Crystal & Space group & Functional & Remark & Formation energy from the elements [eV atom⁻¹] & expt. \\
\hline
Rb$_{3}$CrGe$_{2}$O$_{7}$ & P6$_{3}$/mmc, No. 194 & PBE+U & - & -2.07 & - \\
Al3Nb3N8 & Pm & SevenNet-l3i5 (machine-learned potential) & - & -0.97 & - \\
Sn$_{7}$Si$_{5}$ & Cm, No. 8 & SevenNet-0 (machine-learned potential) & - & 0.15 & - \\
VSn$_{2}$S$_{3}$Se$_{3}$ & P3m1, No. 156 & PBE+D3(BJ) & - & -0.52 & - \\
Ba$_{2}$ZrTiO$_{6}$ & Fm$\bar{3}$m, No. 225 & PBE & - & -3.22 & - \\
CoCuAl$_{2}$ & P2/m, No. 10 & r2SCAN & doubtful: it includes the strain energy of another functional's geometry & -0.12 & - \\
RuPdNi$_{2}$Ge$_{4}$ & Pm, No. 6 & PBEsol & - & -0.38 & - \\
HfZrMo$_{2}$O$_{8}$ & C222, No. 21 & r2SCAN & - & -2.77 & - \\
ZrGeO4 & Cmmm & PBEsol & doubtful: it includes the strain energy of another functional's geometry & -2.53 & - \\
RhCu$_{5}$Al$_{2}$ & R$\bar{3}$m, No. 166 & rev-vdW-DF2 & - & -0.21 & - \\
HfZr$_{2}$N$_{3}$ & Immm, No. 71 & revTPSS & doubtful: it includes the strain energy of another functional's geometry & -1.87 & - \\
δ-NbN & - & PBE & - & -0.99 & NbN (hexagonal): formation enthalpy -55.9 kcal/mol, or -1.21 eV/atom (298 K) \\